With r²SCAN+D3(BJ), we obtain for a (11-20) slab of trigonal MgYAu2Zn2 (P-3m1, #164) (thickness t = 6.7 Å) an average DOS within approximately ±0.2 eV of the Fermi level of 0.603 states/eV per atom. With r²SCAN+rVV10, we obtain for tetragonal Ni2AgAl3 (P4/mmm, #123) an average DOS within approximately ±0.2 eV of the Fermi level of 0.305 states/eV per atom. With DFT (r2SCAN), we obtain for a (110) slab of tetragonal La4YGa5 (P4/mmm, #123) (thickness t = 5.2 Å) (remark: doubtful) an average DOS within approximately ±0.2 eV of the Fermi level of 0.652 states/eV per atom. Calculations on a (110) slab of tetragonal Ta3WMn2 (P4/mmm, #123) (thickness t = 8.7 Å) with DFT (r2SCAN) yield an average DOS within approximately ±0.2 eV of the Fermi level of 0.769 states/eV per atom. With DFT (r2SCAN), we obtain for a (110) slab of cubic V3Ru (Fm-3m, #225) (thickness t = 6.3 Å) an average DOS within approximately ±0.2 eV of the Fermi level of 1.184 states/eV per atom. Calculations on a (010) slab of monoclinic Sr2Ag2Ge (C2/c, #15) (thickness t = 6.0 Å) with DFT-PBEsol yield an average DOS within approximately ±0.2 eV of the Fermi level of 0.740 states/eV per atom. With DFT (r2SCAN), we obtain for a (100) slab of tetragonal Nb2Co2In (P4/mbm, #127) (thickness t = 10.5 Å) an average DOS within approximately ±0.2 eV of the Fermi level of 0.827 states/eV per atom. With DFT (r2SCAN), we obtain for a (10-11) slab of hexagonal Ti2Ta (P6/mmm, #191) (thickness t = 6.8 Å) (remark: doubtful: the cells may differ in a second way, such as a distortion that only some of them made, so their differences needn't come from the stated change) an average DOS within approximately ±0.2 eV of the Fermi level of 1.875 states/eV per atom.